{"compound": "tetragonal InNbSc", "space_group": "I4mm", "method": "r²SCAN", "density of electronic states g(E) within roughly 0.2 eV on either side of the Fermi level [states/eV per atom]": 0.734, "Fermi velocity averaged over the Fermi surface [10⁵ m/s]": 2.809, "isotropically averaged Drude plasma energy [eV]": 3.118, "bare in-plane plasma frequency ωp,ab [eV]": 3.757, "intraband plasma energy for polarisation parallel to the c axis [eV]": 0.971, "orientationally averaged ρλ figure of merit [10⁻¹⁶ Ω m²]": 18.09}
{"compound": "orthorhombic ordered Sc₀.₈₇₅Ga₀.₁₂₅N", "space_group": "Cmmm", "method": "LDA", "remark": "doubtful: it includes the strain energy of another functional's geometry", "formation energy from the elements [eV/atom]": -2.03}
{"compound": "AcScSO6", "space_group": "P312", "method": "optB88-vdW", "calculated energy gap [eV]": 2.46}
{"compound": "tetragonal PdRhTi₄", "space_group": "P4/mmm", "system": "-1% (001) biaxial strain", "method": "r²SCAN", "lowest zone-center optical phonon frequency (negative if imaginary) [1/cm]": 102.8}